Simulation summary

Calculations on Si$_{16.2}$Li$_{15}$B$_{11.5}$O$_{57.3}$ glass with r2SCAN with HSE06's shift (remark: a learned potential made the glass) yield a calculated Tauc optical gap of 7.08 eV and a n at 633 nm of 1.527.
With r2SCAN with HSE06's shift, we obtain for Si$_{21.9}$K$_{12.1}$B$_{6.5}$O$_{59.5}$ glass (remark: a learned potential made the glass) a calculated Tauc optical gap of 6.45 eV and a n at 633 nm of 1.484.
With r2SCAN, we obtain for Fe57Co20B12Ta11 metallic glass (remark: a learned potential made the glass) a density (d) of 9.306 g/cc, a mean coordination number of 12.3, an average bond length of 2.547 Å and a ΔE$_f$ of 0.0407 eV per atom.
Calculations on GeSiAsSe glass (atomic ratio Ge:Si:As:Se = 11.5:20:24:44.5) with r2SCAN+D3 (remark: a learned potential made the glass) yield a formation energy E$_f$ of -0.171 eV per atom.
Calculations on SiB$_{4.333}$C$_3$N$_{2.778}$ glass (2.961 g/cm3) with r2SCAN+rVV10 (remark: a learned potential made the glass) yield a Young modulus of 392 GPa, a mean coordination number of 3.77, an average bond length of 1.622 Å, a ΔE$_f$ of -0.234 eV per atom and a p of 8.3 GPa.
With r2SCAN with HSE06's shift, we obtain for Si$_{19.2}$La$_{14}$Ca$_{3.7}$O$_{63.1}$ glass (remark: a learned potential made the glass) a n at 633 nm of 1.772.